DFT results

monoclinic ZrO2 (P21/c), Cl on O's site, charge 0, spin 1/2, on the O site with 3 Zr at a mean 2.09 Å, about C1 symmetry, nucleus: Zr with 7 O at 2.03 to 2.32 Å, 4.02 Å from the atom with the most spin by PBEsol on HSE06 geometries (remark: hardly checked against measurements for such a metal; the orbital term is left out, and may be large; the isotropic part lacks core polarization) => ⁹¹Zr dipolar hyperfine term T (A∥ = a_iso + 2T) 1.29 MHz